When Ta4NbN5 in Cm is calculated with DFT (PBEsol), the electronic DOS in a window of about ±0.4 eV centered on the Fermi energy is 0.093 states/eV per atom. We ran vdW-DF2 on intermetallic Cu10Sn3 in P63/m and found that its electronic DOS in a window of about ±0.4 eV centered on the Fermi energy is 0.230 states/eV per atom. When the point defect Ge_In (9-fold site) in intermetallic Y3PtIn5 in P31m (1-in-15 replacement) is calculated with r²SCAN+rVV10, the electronic DOS in a window of about ±0.4 eV centered on the Fermi energy is 0.302 states/eV per atom. We ran r2SCAN meta-GGA on the point defect V_Se^0 (next to 4 Ni) in gold nickel selenide AuNi5Se8 in F-43m (supercell of 28 atoms) and found that its electronic DOS in a window of about ±0.4 eV centered on the Fermi energy is 0.564 states/eV per atom. We ran AM05 on the point defect Ag_Ni (site 3 of 5) in intermetallic HfNi12Al3 in P4/mmm (8.33% Ag doping) and found that its electronic DOS in a window of about ±0.4 eV centered on the Fermi energy is 0.836 states/eV per atom, its near-E_F spin polarization is -6.95 %, its M_tot per cell is 0.537 μB and its maximum local spin moment is 0.106 μB. We ran HSE12s on Pt2In3 in P-3m1 and found that its electronic DOS in a window of about ±0.4 eV centered on the Fermi energy is 0.213 states/eV per atom. When the point defect Ag_Ru in intermetallic MoRu4Al3 in I4/mmm (1-in-16 replacement) is calculated with DFT (PBEsol), the electronic DOS in a window of about ±0.4 eV centered on the Fermi energy is 0.348 states/eV per atom. We ran MGGAC on Fe3Al in P4/mmm and found that its electronic DOS in a window of about ±0.4 eV centered on the Fermi energy is 0.523 states/eV per atom, its near-E_F spin polarization is -37.27 % and its maximum local spin moment is 2.776 μB. As measured, Fe3Al (bcc, CsCl superlattice) has an ordered moment of 2.14 μB (for Fe, Fe II site). When a neutral Mg vacancy in Mg2Sc3Ag in P4/mmm (24-atom cell) is calculated with r2SCAN meta-GGA, the electronic DOS in a window of about ±0.4 eV centered on the Fermi energy is 1.038 states/eV per atom. We ran r2SCAN meta-GGA on Mn substituting for Fe in WFePd6 in P4/mmm (1 in 4) and found that its electronic DOS in a window of about ±0.4 eV centered on the Fermi energy is 0.605 states/eV per atom, its near-E_F spin polarization is -19.74 %, its M_tot per cell is 18.67 μB and its maximum local spin moment is 4.410 μB. We ran MS1 on ZrTi4NbN6 in P2/m and found that its electronic DOS in a window of about ±0.4 eV centered on the Fermi energy is 0.439 states/eV per atom. When In7GeN6As2 in P1 (pair in the close arrangement) is calculated with DFT (PBEsol), the electronic DOS in a window of about ±0.4 eV centered on the Fermi energy is 0.103 states/eV per atom.